Computed values

KAgO2 in C2/m | RPA@r2SCAN | E − E(Pmmm): 14.91 meV atom⁻¹